Computed values

Within HSE06 on r²SCAN geometries, a Ga atom (bonded to 4 O at 1.82 to 1.97 Å) in low-density a-InGaZnO$_{4}$ (ρ = 4.75 g/cm³) (quenched sample no. 1, free of defects) (remark: such values missed their lab check; a learned potential made the glass) is found to have a ⁷¹Ga QCC (C_Q) of 19.9 MHz.

an individual Ag atom on an uncovered TiN(100) substrate (unreacted with the surface) was studied in PBEsol (remark: the same calculation in r2SCAN+rVV10 missed its lab check), where its energy required to remove the adatom from the surface to vacuum as a free atom equals 1.46 eV.

Within r²SCAN-D4//PBE0-D3(BJ), the gas-phase reaction Al(CH3CH(CH2)CH3)2F → AlH(CH3CH(CH2)CH3)F + CH3C(CH2)CH3 (remark: the same calculation in ωB97M-V missed its lab check) is found to have a Δ$_{r}$H(298 K) of 108.5 kJ/mol.

Within harmonic transition-state theory on RPBE//rev-vdW-DF2, Co(tmeda)Cl$_{2}$ + AlH$_{3}$ → Co(tmeda)Cl + AlH$_{3}$Cl with each species adsorbed on Al/Co-terminated CoAl(110) (tmeda: tetramethylethylenediamine) (remark: may include the slab's own magnetism; only an estimate, as no saddle converged; further bonds break past the saddle) is found to have a log10 of the forward rate constant in s⁻¹ at 200 °C, per site at unit coverages of 9.7, a log10 of the forward rate constant in s⁻¹ at 300 °C, per site at unit coverages of 10.1 and a log10 of the forward rate constant in s⁻¹ at 400 °C, per site at unit coverages of 10.5.

Within PBE0-D3(BJ), gaseous VBr2 is found to have a relative energy of the broken-symmetry doublet (quartet = 0) of 79.9 kJ/mol.

polar o-HfO$_{2}$ with 6.25% of the cations replaced by Ca and 3.12% of the O sites left vacant as compensation ((001)-oriented film at +2% biaxial strain, single Hf$_{30}$Ca$_{2}$O$_{62}$ special quasirandom structure) was studied in r²SCAN+rVV10, where its average Born effective charge of Ca equals 2.53 e, its average Born effective charge of Hf equals 5.13 e and its average Born effective charge of O equals -2.56 e.

Within r²SCAN ΔSCF, a Ga atom (neighbours O at 1.82, 1.89, 1.95, 2.04 and 2.04 Å; nearest metal Ga at 3.11 Å; 2.0 Å from the defect) at an O vacancy (charge +2; the missing O was bonded to 3 Ga; nearest metals Ga at 1.7 Å, Ga at 2.0 Å, Ga at 2.0 Å, Ga at 3.0 Å and Ga at 3.5 Å) in amorphous Ga2O3 (remark: not checked against measurements; a learned potential made the glass; includes a lasting rearrangement of the glass; without the cell's charged background, about 0.2 eV higher per unit of positive charge) is found to have a Ga 2p binding energy relative to the average for gallium in the defect-free film of 0.18 eV.

Within ωB97M-V//ωB97X-D3(BJ), gaseous CH2Cl (name: chloromethyl radical) is found to have a carbon 2p content of the orbital containing the added electron in the relaxed negative ion of 70 %, a carbon 2s content of the orbital containing the added electron in the relaxed negative ion of 14 %, a chlorine 3p content of the orbital containing the added electron in the relaxed negative ion of 13 % and a root-mean-square (RMS) radius of the orbital occupied by the extra electron in the geometry-optimized anion of 1.5 Å.

Within r2SCAN, an In atom (with a share of the trapped electrons; neighbours O at 2.13, 2.21, 2.27 and 2.27 Å; nearest metal In at 2.72 Å; 5.64 Å from the defect) at interstitial H (charge -1; as a hydroxyl; nearest metals In at 2.6 Å, In at 2.6 Å, In at 2.6 Å, In at 2.8 Å and In at 3.1 Å) in amorphous indium-gallium oxide (3:1 In:Ga) (remark: a learned potential made the glass; it may ionize in a larger cell; metals trap two of the electrons, and in HSE06 such forms are almost never as stable as charge +1; includes a lasting rearrangement of the glass) is found to have a s-electron gain inside the atomic sphere vs. the same atom with no defect of 0.23.

the isolated neutral Ca–Rb diatomic system (lowest electronic state found, unrestricted calculation) was studied in scalar-relativistic r²SCAN, where its N↑ − N↓ at 2 Å separation equals 1, its N↑ − N↓ at 2.2 Å separation equals 1, its N↑ − N↓ at 2.4 Å separation equals 1, its N↑ − N↓ at 2.6 Å separation equals 1, its N↑ − N↓ at 2.8 Å separation equals 1 and its N↑ − N↓ at 3 Å separation equals 1.

Within transition-state theory on HSE06-D3(BJ)//r²SCAN+rVV10, the reaction C6H4N3* + H* → benzotriazole at a full inhibitor layer of benzotriazole (bound by benzotriazole + NH2* → C6H4N3* + NH3; 3.4 per nm²) on amorphous Si3N4 with 4.3 NH2 and 4.3 NH per nm² (1.16 nm² cell) (remark: r2SCAN+rVV10 missed its lab check on layers' densities and losses; its edge-sharing tetrahedra may be unusually reactive; one patch of a glass that a learned potential made; the products lie above the transition state; the saddle may be that of another motion; the slab has a lower form) is found to have an Arrhenius activation energy for the forward reaction (250 °C) of 3.24 eV and a log10 of the forward rate constant in s⁻¹ at 250 °C of -17.7.

A free-standing 1.02 nm thick (100) film of cubic ScAl$_{3}$ in Pm$\bar{3}$m (5 atomic layers, Al-terminated on both sides, ordered F adlayer of 6 atoms/nm² on the top surface) was studied in PBEsol on rescaled r²SCAN geometries (remark: this method missed its lab check on elements' work functions), where its average work function of the top and bottom surfaces equals 4.23 eV.

the gas-phase dissociative electron attachment e⁻ + WO(OH)2 → WO(OH) + OH⁻ was studied in ωB97M-V//ωB97X-D3(BJ) (remark: not checked against measurements), where its thermodynamic threshold (T = 0 K) equals 3.66 eV.

the gas-phase reaction TaH(OEt)4 → Ta(OEt)3 + EtOH was studied in transition-state theory on ωB97M(2)//PBE0-D3(BJ) (remark: not checked against measurements; the saddle lies below the separated products), where its base-10 logarithm of the high-pressure limiting rate constant (in s⁻¹) at 200 °C equals -12.3, its base-10 logarithm of the high-pressure limiting rate constant (in s⁻¹) at 300 °C equals -7.8 and its base-10 logarithm of the high-pressure limiting rate constant (in s⁻¹) at 400 °C equals -4.6.

Mg-doped tetragonal (P42/nmc) ZrO$_{2}$ with Mg on 3.12% of cation sites and compensating vacancies on 1.56% of O sites (in-plane lattice fixed to the polar phase's (111) plane at +3% biaxial strain, most stable orientation of this phase, one Zr$_{31}$MgO$_{63}$ special quasirandom structure) was studied in r²SCAN+rVV10 (remark: not checked against measurements; the tetragonal cell is distorted, and is tetragonal only on average), where its calculated electronic band gap (counting any defect levels) equals 4.2 eV.

The coherent twin boundary on (10-11) in hexagonal Mg in P6$_{3}$/mmc was studied in r2SCAN (remark: not checked against measurements), where its fault energy per unit area equals 97.9 mJ/m².

Within rev-vdW-DF2, the reaction AlH(CH3)2* + RhCl3* → AlH(CH3)2Cl* + RhCl2* on the Al/Rh-terminated RhAl(110) surface (remark: this method missed its lab check; a bond is so stretched that an adsorbate may be little more than its pieces; the saddle is only one stage's, and another may be higher; DFT didn't follow the whole path) is found to have an activation energy relative to the separately adsorbed reactants of 0.14 eV.

Within rev-vdW-DF2, MoCp adsorbed on Mo(111) is found to have a q$_{Bader}$(ads) of -0.09 e, a work function change upon adsorption at one adsorbate per 1.2 nm² of -0.31 eV and a harmonic ν$_{max}$ of the adsorbate of 3150 cm-1.

Within ωB97M-V//ωB97X-D3(BJ), the gas-phase ligand exchange Ir(acac)(CO)2 + AlH3 → IrH(CO)2 + AlH2(acac) (acac: acetylacetonate) (remark: not checked against measurements) is found to have a Δ$_{r}$H(298 K) of -73.0 kJ/mol, a Δ$_{r}$G(100 °C, 1 bar) of -88.7 kJ/mol, a Δ$_{r}$G(200 °C, 1 bar) of -93.3 kJ/mol, a Δ$_{r}$G(300 °C, 1 bar) of -98.1 kJ/mol and a Δ$_{r}$G(400 °C, 1 bar) of -103.0 kJ/mol.

Within r2SCAN, a free-standing 1.17 nm thick (10-10) film of hexagonal Ru in P6$_{3}$/mmc (slab of 10 atomic layers cleaved to leave Ru 0.78 Å above the underlying plane on each face) (remark: this method missed its lab check on elements' work functions; magnetic here, unlike the bulk, perhaps spuriously) is found to have a workfunction ϕ of 4.77 eV.

CH$_{2}$CHC(O)CHCCHC(ads) → CH$_{2}$CHCO(ads) + CHCCHC(ads) on Rh(111) was studied in harmonic transition-state theory on RPBE//rev-vdW-DF2, where its 200 °C forward rate constant, log10(k/s⁻¹) equals 2.5, its 300 °C forward rate constant, log10(k/s⁻¹) equals 4.4, its 400 °C forward rate constant, log10(k/s⁻¹) equals 5.8 and its log10 of the reverse reaction rate per site in s⁻¹ at unit coverages and 300 °C equals 4.0.

Within ωB97X-D3(BJ), the gas-phase reaction MoO2Br2 + Si(OCH3)(OSiH3)3 → MoO2(CH3O)Br + SiBr(OSiH3)3 (second reactant: a molecular model of a methoxy group; surface modeled: silica) is found to have a transition-state entropy at 298 K and 1 bar (relative to the separated reactants, singlet path) of -235.7 J/(mol K) and a zero-point contribution to the transition-state enthalpy (relative to the separated reactants, singlet path) of 5.4 kJ/mol.

Within LAK on r²SCAN geometries, an O atom (bonded to 1 Ga and 3 Zn at 1.82 to 2.01 Å) in non-crystalline In–Ga–Zn oxide with [In]:[Ga]:[Zn] = 1:1:4 (quenched sample no. 3, free of defects) (remark: such values missed their lab check; a learned potential made the glass) is found to have a ¹⁷O quadrupole coupling C_Q (eQV_zz/h) of -2.77 MHz.

A Hf vacancy defect (VHf) in baddeleyite-type HfO$_{2}$ (N↑ − N↓ equivalent to 1 μB at q = -3 and 0 μB at q = -4) was studied in DD-r²SCAN (remark: one charge is never the lowest (negative U); the carrier changes its orbital on the way; such barriers missed their lab check, and real ones can be far lower), where its classical activation energy for electron capture at charge -3, from the CC diagram equals 0.94 eV and its nonradiative electron capture barrier in the Marcus approximation, charge state -3 before capture equals 1.08 eV.

Within PBEsol on HSE06 geometries, the model's 2 Si atoms bonded to three Si and one O in the Si in a stack of HfO$_{2}$ on (001) Si with a nitrided SiO$_{2}$ IL (remark: atoms' shifts narrowly missed their lab check; one small model of the interface; the frozen core made Si's shifts 12% too large in test molecules) is found to have a mean initial-state Si 2p binding energy shift relative to the average in the Si interior of 0.95 eV, a lower end of the range of initial-state Si 2p binding energy shifts from the average line inside the Si of 0.93 eV and a highest Si 2p core-level binding-energy shift without final-state effects, measured from the mean line inside the silicon of 0.97 eV.

Within r²SCAN+rVV10, the reaction O-[C4H12NSi]* + Hf(OtBu)4 → O-Hf(OtBu)3* + [C4H12NSi]OtBu (Hf(OtBu)4 = tetrakis(tert-butoxo)hafnium) at a full inhibitor layer of bis(dimethylamino)dimethylsilane (bound by SiMe2(NMe2)2 + H* → SiC4H12N* + C2H7N; 2.1 per nm²), less one molecule per cell, on amorphous SiO$_{2}$ with 4.1×10¹⁴ OH/cm² (supercell area of 1.45 nm²) (remark: not checked against measurements; from a constrained structure, not a true saddle; one patch of a glass that a learned potential made; the reference layer relaxed to a lower form; the slab has a lower form) is found to have a ΔE‡ relative to the separated reactants of 0.87 eV.

Within r²SCAN+rVV10, a free-standing brookite TiO$_{2}$ nanosheet with (100) faces and 6 cation layers (indexed to lattice parameters 9.2, 5.4 and 5.1 Å, both faces N-substituted, each with 1 × (2 N for 3 O) per 28 Å² cell) (remark: not checked against measurements; these methods wrongly put other TiO2 phases below rutile) is found to have an energy relative to the bulk rutile (P42/mnm) phase and free NH3 and H2O at 0 K of 1158.5 meV per cation and an energy of the parent bulk crystal relative to bulk rutile (P42/mnm) of -15.8 meV per cation.

MoF$_{4}$ adsorbate on Mo$_{3}$Si(110), Si-terminated was studied in RPBE//rev-vdW-DF2 (remark: the same calculation in rev-vdW-DF2 missed its lab check on binding energies; a bond is so stretched that an adsorbate may be little more than its pieces), where its ΔG$_{ads}$ (harmonic approximation, 200 °C, 10 Pa) equals -0.57 eV, its ΔG$_{ads}$ (harmonic approximation, 300 °C, 10 Pa) equals -0.27 eV and its ΔG$_{ads}$ (harmonic approximation, 400 °C, 10 Pa) equals 0.03 eV.

the aqueous equilibrium [Cu(NO3)(H2O)3] + NO3⁻ ⇌ [Cu(NO3)2(H2O)2]⁻ + H2O (ligand, in any protonation state: nitrate) was studied in ωB97M-V/SMD//B3LYP-D4 with no outer waters (remark: this method missed its lab check; the method's mean absolute error on like measurements is 8.1 log units), where its binding constant expressed as log10 K at 25 °C equals 0.0 and its standard-state reaction Gibbs free energy (25 °C) equals -0.1 kJ/mol.

an m-ZrO$_{2}$ (001) slab in vacuum (P21/c, 6 cation layers) (after adsorption of 1 HF per 27 Å² on each of the two surfaces) was studied in r²SCAN+rVV10 (remark: not checked against measurements), where its mean interplanar spacing of cation planes 1 and 2 over both film surfaces, indexed from each surface inwards equals 2.640 Å, its mean interplanar spacing of cation planes 2 and 3 over both film surfaces, indexed from each surface inwards equals 2.627 Å and its mean interplanar spacing of cation planes 3 and 4 over both film surfaces, indexed from each surface inwards equals 2.629 Å.

HfO$_{2}$:Al,Ge (Pbcn, cation fractions 12.5% Al and 6.25% Ge, compensating V_O on 3.12% of O sites) (zero external stress, random alloy modelled by one Hf$_{26}$Al$_{4}$Ge$_{2}$O$_{62}$ SQS) was studied in r2SCAN (remark: not checked against measurements), where its calculated electronic band gap (counting any defect levels) equals 3.9 eV.

Within r2SCAN, an O vacancy near the interface of monoclinic HfO$_{2}$(001) on amorphous SiO$_{2}$ (1.5 Å into the monoclinic HfO2 from interface 1, total charge +1, reaction: H in the O vacancy → the vacancy + H on a nearby anion) (remark: one path at one site in one model; not checked against measurements) is found to have a forward activation energy of 2.42 eV, a reverse activation energy of 0.46 eV and an energy of reaction (final minus initial state) of 1.96 eV.